DFT results

MgSnC$_{2}$N$_{4}$ in C2/m was studied in DFT-PBE, where its m$_{e}$* equals 0.35 m₀.